Computed values

compound	space group	system	method	remark	result
amorphous In-Ga-Zn-O (In:Ga:Zn = 3:1:2)	-	O atom (bonded to 1 In, 1 Ga and 1 Zn; 3.78 Å from the defect) at an O vacancy (charge +2; the missing O was bonded to 1 In and 3 Zn; nearest metals Zn at 2.2 Å, In at 2.3 Å, Zn at 2.5 Å, Zn at 2.5 Å and Zn at 3.4 Å)	LAK on r2SCAN geometries	such values missed their lab check; a learned potential made the glass	NQCC C_Q for ¹⁷O 4.44 MHz
Ti(CH3C(CH3)O)(ads) on Al3Ti(110) with outermost Al layer	-	-	rev-vdW-DF2	-	Ti-O bond length of the adsorbed species 2.03 Å; C-O bond length of the adsorbed species 1.47 Å
gas-phase dissociative electron attachment e⁻ + AlCl(OEt) → Al(OEt) + Cl⁻	-	-	ωB97M-V//ωB97X-D3(BJ)	not checked against measurements	thermodynamic energy threshold E_thr at 0 K -0.77 eV
aqueous-phase [TiO(H3SiO4)2(H2O)2]	-	square pyramidal, singlet, ligand bound by 2 O, protonated at O ×6; ligand, in any protonation state: silicate	B3LYP-D4/C-PCM with 12 explicit outer waters	-	average distance between Ti and the ligand's coordinating O 1.878 Å; average Ti=O bond length 1.687 Å; d_avg(Ti–OH₂) 2.107 Å; number of hydrogen bonds donated to outer-sphere water molecules 8; count of accepted hydrogen bonds from outer-sphere water 7
a-SiO2 with a surface OH coverage of 4.1 per nm²	-	reaction O-H* + Ta(NMe2)5 → O-Ta(NMe2)4* + HNMe2 (Ta(NMe2)5 = pentakis(dimethylamido)tantalum) at a full inhibitor layer of acetic acid (bound by AcOH + OH* → C2H3O2* + H2O; 3.4 per nm²), less one molecule per cell,, 10 Pa gas pressure, 1.45 nm² cell	transition-state theory on HSE06-D3(BJ)//r2SCAN+rVV10	not checked against measurements; from a constrained structure, not a true saddle; one patch of a glass that a learned potential made; the slab has a lower form; with estimated vibrations	Arrhenius parameter Ea for the rate constant from the adsorbed state at 250 °C 0.41 eV; log10 of the surface reaction rate constant relative to the adsorbed state, k in s⁻¹, T = 250 °C 8.8; log10 of the reactive sticking probability at 250 °C -6.3
amorphous In-Ga-Zn-O (In:Ga:Zn = 10:1:1)	-	O atom (bonded to 4 In; 3.47 Å from the defect) at interstitial H (charge -1; as H on metal; nearest metals In at 1.9 Å, In at 2.0 Å, Ga at 2.8 Å, Ga at 3.0 Å and In at 3.1 Å)	LAK on r2SCAN geometries	such values missed their lab check; a learned potential made the glass; usually not the lowest form at this charge	NQCC C_Q for ¹⁷O 2.16 MHz
wurtzite AlN	P63mc	Mg replacing Al paired with H at an interstitial site, defect charge of 0	r2SCAN meta-GGA	such values missed their lab check, which had only other elements	initial-state EB(defective) − EB(pristine) for Al 2p, averaged over 3 atoms 2.1 Å from the defect center 0.39 eV; initial-state EB(defective) − EB(pristine) for Al 2p, averaged over 3 atoms 3.9 Å from the defect center 0.16 eV
Pd2Si	P-62m	-	r2SCAN meta-GGA	-	bulk modulus from uniform scaling of the cell at fixed fractional coordinates 197 GPa
HfO2/SiO2 (IL)/Si(110)	-	Si atom (bonded to 3 O at 1.62 to 1.64 Å and 1 Si at 2.31 Å; 1.3 Å from the defect's centre; 2.1 Å into the amorphous SiO2 from the Si/SiO2 interface at the channel's upper face) at an O vacancy (charge 0; 2.5 Å into the amorphous SiO2 from the Si/SiO2 interface at the channel's upper face) in a stack	PBEsol ΔSCF on HSE06 geometries	atoms' shifts narrowly missed their lab check; one small model of the interface; the frozen core made Si's shifts 12% too large in test molecules	change in the same atom's Si 2p binding energy on introducing the defect -0.54 eV; Si 2p ΔBE, initial-state part (with defect minus without, same atom) -0.19 eV; final-state component of the Si 2p CLS vs. the same atom in the defect-free cell -0.35 eV
4H-SiC	P63mc	Ta on C's site, 4H polytype, quasi-cubic (k) C site, charge +1, Ta relaxed off the site, no free-carrier scattering, 1e20 defects/cm³, 300 K, relaxation-time approximation	HSE06 (partly with r2SCAN force constants) + T-matrix and Boltzmann transport	the same calculation in r2SCAN missed its lab check on dopants that give free carriers; the defect's scattering is probably a little low; from a small supercell, whose images affect the defect strongly	vibrational frequency below which modes carry 50% of the phonon heat flux 2.1 THz; Λph at 50% cumulative κph 460 nm
amorphous Al2O3 with 7.2 F per nm²	-	etch step *AlF2 + HF(g) → *AlF2-F + H (on 1 O) (HF splitting its H-F bond), at a site with one Al that starts bonded to F at 1.65, F at 1.72, O at 1.79 and O at 1.82 Å, 1.11 nm² cell	HSE06-D3(BJ)//r2SCAN+rVV10	one patch of a glass that a learned potential made; one site of one small amorphous model; the product has a lower form; the surface is metastable, as it has a lower form	calculated thin-slab band gap including surface states with the products adsorbed 5.58 eV
OsAl	Pm-3m	-	r2SCAN + defect scattering theory	not checked against measurements; spin-orbit coupling would change it; it's magnetic in only some functionals	residual resistivity per at.% excess Os in the dilute limit, with Os_Al antisite defects 5.78 μΩ·cm
sphalerite ZnSe	-	H at an interstitial site paired with H at an interstitial site, lowest-energy structure taken separately for each charge	DD-r2SCAN	not checked against measurements	V_rel (q = 0) 6.6 Å3; minimum dE_f/dε over defect orientations for biaxial tensile strain in the (001) plane, charge state 0 -29 meV/%; upper bound over defect orientations of the formation energy change per unit tensile biaxial strain in the (001) plane, defect charge 0 -19 meV/%; strain derivative of the defect formation energy for uniaxial stress along [110] (tensile strain positive), charge state 0, minimum over defect orientations -15 meV/%; rate of change of the formation energy with uniaxial-stress tensile strain along [110], q = 0, highest value over orientations -10 meV/%
OH⁺ + Pb(OH)2 + 2e⁻ fragmentation channel of gas-phase Pb(OH)3 under electron impact	-	-	B2GP-PLYP-D3(BJ)//ωB97X-D3(BJ)	not checked against measurements	thermodynamic energy threshold E_thr at 0 K 13.73 eV
MeOH adsorbed on fluorinated anatase TiO2(101), with 5.2 terminal F and 5.2 bridging F per nm²	-	not dissociated, surface concentration 0.86E14 cm-2	ωB97M-V//r2SCAN+rVV10	not checked against measurements	Ead (negative values indicate attraction to the surface) -0.54 eV
AlF3 (amorphous)	-	reaction Al* + 3 F* + 2 Zn(C2H5)2(g) → Al vacancy + AlF(C2H5)2(g) + 2 ZnF(C2H5)(g) at a top Al atom (originally bonded to 5 F), 1.39 nm² surface cell	r2SCAN+rVV10	this method missed its lab check on which materials etch; one site of one small amorphous model	ΔE_rxn per atom removed (overall reaction) 5.76 eV